Computed values

Formula & Space group & Case & Theory & Remark & Result \\
\hline
CsCu3HfSe4 & P-43m & on the lattice of RbCu3HfSe4 & revPBE & - & theoretical lowest direct band-gap energy E_dir 1.559 eV \\
CeMg2Si2-type BaPd2As2 & - & - & GGA-PBE & - & electronic DOS in a window of about ±0.2 eV centered on the Fermi energy 0.386 states/eV per atom \\
Ni4MnGe3 & I4/mmm & - & GGA-PBEsol & doubtful: it includes the strain energy of another functional's geometry & heat of formation -0.06 eV/atom \\
Cu2MnGaTe4 & I-4 & -1.6% biaxial strain in the (001) plane & GGA-PBEsol & - & cell length a 5.844 angstrom; c lattice constant 12.26 angstrom; mass density 6.048 g/cm³; mean NN distance 2.549 angstrom; minimum first-shell coordination distance d_min of Ga 2.628 angstrom; longest Ga–neighbour distance in the first coordination sphere 2.628 angstrom \\